Computed values

1. Mg2Ir5AlB2 in P4/mbm: r2SCAN meta-GGA volume per atom 12.9 Å3/atom
2. tetragonal MgF2(110)/rhombohedral MgPdF6(21-3-2) junction: r2SCAN+rVV10 with HSE06 band edges ΔEv (MgF2 relative to MgPdF6) 0.283 eV, ΔEc (MgF2 relative to MgPdF6) 5.68 eV